crystal, space group, system, theory, remark, surface energy per unit area [J/m^2]
monoclinic Y₄PdNi, C2/c, "(001)-oriented surface, 10.2 Å thick film", GAM, doubtful: it includes the strain energy of another functional's geometry, 1.19
Rh2AgSn2, P4/mbm, "(101) surface, 11.4 Å film", AM05, doubtful: it includes the strain energy of another functional's geometry, 1.44
AuSb, Pnma, "(001) surface, 11.2 Å film", MS-PBEl, doubtful: it includes the strain energy of another functional's geometry, 0.35
trigonal Co₄NiCu, P3m1, "(112̄0)-oriented surface, 4.9 Å thick film", DFT-PBEsol, -, 2.76
monoclinic Hf₅CN₄, C2/m, "(110)-oriented surface, 9.1 Å thick film", DFT (LDA), doubtful: it includes the strain energy of another functional's geometry, 3.36
orthorhombic SrNiGe₂, Cmmm, "(100)-oriented surface, 4.1 Å thick film", hybrid DFT (HSE06), doubtful: it includes the strain energy of another functional's geometry, 0.89
Cu2CdIn2Se5, Cm, "(010) surface, 6.2 Å film", N12, doubtful: it includes the strain energy of another functional's geometry, 0.36
trigonal GaAl₃As₃Sb, P3m1, "(112̄0)-oriented surface, 6.1 Å thick film", DFT-PBEsol, -, 0.65
orthorhombic Ag₄Cu, Cmcm, "(001)-oriented surface, 6.0 Å thick film", DFT-PBEsol, -, 1.19
cubic TiNbVSn, F4̄3m, "(110)-oriented surface, 9.1 Å thick film", DFT-PBEsol, -, 1.92
orthorhombic Sc₅BiTe₄, Immm, "(010)-oriented surface, 8.8 Å thick film", hybrid DFT (HSE06), doubtful: it includes the strain energy of another functional's geometry, 0.36
Ag2In, Pnma, "(010) surface, 8.4 Å film", DFT-PBEsol, -, 0.92